Simulation summary

Q: What does DFT (r2SCAN) give for a neutral Cs-on-Tl antisite in CsTlBr2 (R-3m) (28-atom cell)?
A: The mean outward shift of the defect site's first shell of neighbours is 0.164 Å and the largest shift of a host atom is 0.178 Å.

Q: What does DFT (r2SCAN) give for the point defect Vac_Ga[0] in YbGa2Al2 (I4/mmm, #139) (25-atom cell)?
A: The mean outward shift of the defect site's first shell of neighbours is -0.207 Å and the largest shift of a host atom is 0.338 Å.

Task: estimate the DFT (r2SCAN) result for a neutral Y-on-Bi antisite in YGeBi (Cmcm) (30-atom cell).
Answer: mean outward shift of the defect site's first shell of neighbours 0.014 Å and largest shift of a host atom 0.327 Å

Q: What does DFT (r2SCAN) give for a neutral Mo vacancy (site 2 of 4) in Mo15Co (Pm-3m) (32-atom cell)?
A: The mean outward shift of the defect site's first shell of neighbours is -0.016 Å and the largest shift of a host atom is 0.026 Å.

Task: estimate the DFT (r2SCAN) result for the point defect Al_As[0] (site 1 of 3) in Ga4Al2P3As3 (Pm, #6) (24-atom cell).
Answer: mean outward shift of the defect site's first shell of neighbours 0.087 Å and largest shift of a host atom 0.123 Å

Q: What does hybrid DFT (HSE06) give for the point defect Vac_P[0] (next to 3 Al and 1 Ga) in GaAl7P8 (P-42m, #111) (64-atom cell)?
A: The mean outward shift of the defect site's first shell of neighbours is -0.181 Å and the largest shift of a host atom is 0.240 Å.

Q: What does DFT (r2SCAN) give for the point defect Vac_S[0] (site 3 of 4) in MgZn7S4Se4 (P3m1, #156) (48-atom cell)?
A: The mean outward shift of the defect site's first shell of neighbours is -0.281 Å and the largest shift of a host atom is 0.738 Å.

Task: estimate the DFT (r2SCAN) result for a neutral Ga-on-Sc antisite (13-fold site) in Sc6NiGa2 (P-62m) (27-atom cell).
Answer: mean outward shift of the defect site's first shell of neighbours -0.016 Å and largest shift of a host atom 0.119 Å

Task: estimate the DFT (r2SCAN) result for a neutral Cu-on-Au antisite (next to 3 Au) in La2Au3Cu (Pmm2) (24-atom cell).
Answer: mean outward shift of the defect site's first shell of neighbours -0.154 Å and largest shift of a host atom 0.159 Å

Task: estimate the DFT (r2SCAN) result for a neutral O vacancy (site 2 of 4) in Pb2HfTiO6 (Cm) (30-atom cell).
Answer: mean outward shift of the defect site's first shell of neighbours 0.049 Å and largest shift of a host atom 0.187 Å

Task: estimate the DFT (r2SCAN) result for the point defect Zn_Hg[0] (site 2 of 3) in Hg3Zn3Se2Te4 (Pmm2, #25) (24-atom cell).
Answer: mean outward shift of the defect site's first shell of neighbours -0.176 Å and largest shift of a host atom 0.198 Å

Q: What does DFT (r2SCAN) give for the point defect Vac_N[0] (site 3 of 4) in Ga3N2As (P3m1, #156) (36-atom cell)?
A: The mean outward shift of the defect site's first shell of neighbours is -0.032 Å and the largest shift of a host atom is 0.250 Å.

Task: estimate the DFT (r2SCAN) result for the point defect P_Al[0] (site 2 of 3) in Ga5Al3P8 (Pm, #6) (32-atom cell).
Answer: mean outward shift of the defect site's first shell of neighbours -0.021 Å and largest shift of a host atom 0.124 Å

Q: What does DFT (r2SCAN) give for the point defect Cu_Yb[0] in YbCu2 (P6_3/mmc, #194) (36-atom cell)?
A: The mean outward shift of the defect site's first shell of neighbours is -0.053 Å and the largest shift of a host atom is 0.222 Å.

Q: What does DFT-PBEsol give for the point defect Vac_In[0] (6-fold site) in MnSnIn4S8 (R3m, #160) (28-atom cell) (remark: not the ground state)?
A: The mean outward shift of the defect site's first shell of neighbours is -0.088 Å and the largest shift of a host atom is 0.333 Å.

Q: What does DFT (r2SCAN) give for a neutral Ti vacancy in K2TiWN4 (I-4) (40-atom cell)?
A: The mean outward shift of the defect site's first shell of neighbours is 0.207 Å and the largest shift of a host atom is 0.519 Å.